Simulation summary

r²SCAN gives the (001) surface of RbSO2F (space group P21/m) (ending in 2 O over Rb, from the bulk band edges) an ionisation energy of 6.38 eV.
r2SCAN+rVV10 predicts that the (010) surface of Ba2ZnSb2 (space group Ibam) (ending in Ba over Sb, from the bulk band edges) has an ionisation energy of 3.03 eV.
r²SCAN predicts that the (110) surface of Li4Ga3Si3O12Br (space group P-43n) (ending in half a plane of Li2Br over O, from the bulk band edges) has an ionisation energy of 8.06 eV.
r²SCAN predicts that the (10-1) face of alpha-strontium germanate (outermost layer O, subsurface Sr, from the bulk band edges) has an ionisation energy of 7.28 eV.